Computed values

| Crystal | Space group | Case | Theory | Result |
|---|---|---|---|---|
| GeSb$_4$Te$_4$(10-10) surface | P-3m1 | terminated by half a plane of GeTe$_2$, with Sb$_2$Te beneath | r2SCAN+rVV10 | outward relaxation of surface Ge atoms relative to the slab center -0.32 angstrom; outward relaxation of surface Te atoms relative to the slab center 0.06 angstrom |
| Ca$_5$Ga$_2$N$_4$(100) surface | Cmce | Ca$_5$Ga$_2$N$_4$-terminated, with Ca$_5$Ga$_2$N$_4$ beneath | DFT (r2SCAN) | outward relaxation of surface Ga atoms relative to the slab center -0.20 angstrom; outward relaxation of surface N atoms relative to the slab center -0.09 angstrom |